{"formula": "am-SiO2 with a surface OH concentration of 4.1 per nm²", "case": "C atom (in C4H12N, which has no bond to the surface; bonded to N and 3 C) of reacted tBuNH2 (turned into C4H12N (with H from the slab, with no bond to the surface)), adsorption density 0.69 nm⁻²", "xc": "HSE06 ΔSCF on r2SCAN+rVV10 geometries", "remark": "its lab check passed, but had no case like this; one small patch, and a learned potential made the glass; the surface is metastable, as it has a lower form; other products may be lower", "C 1s XPS binding energy referred to the vacuum level of the surface before adsorption and calibrated to a single measured peak [eV]": 292.58}